Calculated properties

monoclinic CdMg2Se4Zn in No. 8 | r²SCAN | minimum first-shell distance around Zn: 2.471 Å | maximum first-shell bond length around zinc: 2.514 Å
CdMgZnSSe2 in Cc | r²SCAN | minimum first-shell distance around Zn: 2.338 Å | maximum first-shell bond length around zinc: 2.472 Å